First-principles data

Mg2Y [I4_1/amd, #141], (001) surface, d_slab = 20.6 Å / DFT (LDA) / DOS within ~0.2 eV of EF 1.173 states/eV per atom
Hf2SiAsTe2 [P-4m2], sheet, 2 layers / DFT-PBEsol / DOS within ~0.2 eV of EF 0.220 states/eV per atom
HfTe2 [R-3m, #166], two-dimensional crystal, 3L / MS2 / DOS within ~0.2 eV of EF 0.240 states/eV per atom
MgHf2S4 [C2/m, #12], (001) surface, d_slab = 11.0 Å / v2-sregTM (remark: doubtful) / DOS within ~0.2 eV of EF 0.441 states/eV per atom
Co2AsTe2 [P6_3/mmc, #194] / rVV10 / DOS within ~0.2 eV of EF 0.560 states/eV per atom / G_Hill 28.69 GPa / polycrystalline Young's modulus (Hill) 74.34 GPa / elastic stiffness coefficient c11 131.4 GPa / elastic stiffness coefficient c12 61.05 GPa / elastic stiffness coefficient c13 38.48 GPa
PtPd5 [C2/m], (010) surface, 16.5 Å film / TM / DOS within ~0.2 eV of EF 2.182 states/eV per atom
Nb4GeC2Sb [P-6m2, #187] / DFT-PBEsol / DOS within ~0.2 eV of EF 0.518 states/eV per atom / G_Hill 92.36 GPa / polycrystalline Young's modulus (Hill) 239.3 GPa / elastic stiffness coefficient c11 290.6 GPa / elastic stiffness coefficient c12 128.8 GPa / elastic stiffness coefficient c13 159.1 GPa
MgScZr2 [P4mm, #99], (110) surface, d_slab = 8.9 Å / DFT-HSE06 / DOS within ~0.2 eV of EF 1.106 states/eV per atom
Mn2Zn5 [C2/c], (100) surface, 11.7 Å film / DFT-HSE06 (remark: not the ground state) / DOS within ~0.2 eV of EF 0.341 states/eV per atom / near-EF spin polarization -29.04 % / maximum local spin moment 4.222 Bohr magnetons
Sr2PdGa10 [I4/mmm, #139], (101) surface, d_slab = 4.3 Å / DFT-PBEsol / DOS within ~0.2 eV of EF 0.553 states/eV per atom
La2IrPd [Amm2, #38], (010) surface, d_slab = 5.9 Å / DFT-r2SCAN / DOS within ~0.2 eV of EF 0.659 states/eV per atom
Sc2SiSe [R-3m, #166], (11-20) surface, d_slab = 11.3 Å / DFT (LDA) / DOS within ~0.2 eV of EF 0.397 states/eV per atom
CuSn4 [P4/nbm], (101) surface, 4.3 Å film / DFT-PBEsol / DOS within ~0.2 eV of EF 0.428 states/eV per atom
Nb3C2 [R-3c, #167] / DFT (LDA) / DOS within ~0.2 eV of EF 0.540 states/eV per atom
Y3NiIn5, (10-10) slab, slab thickness of about 13 Å, indexed in the ordered cell, In atoms nearest the surface replaced with Cd / DFT-PBEsol / DOS within ~0.2 eV of EF 0.649 states/eV per atom
CoSn4 [Ccce, #68] / DFT-PBEsol / DOS within ~0.2 eV of EF 0.434 states/eV per atom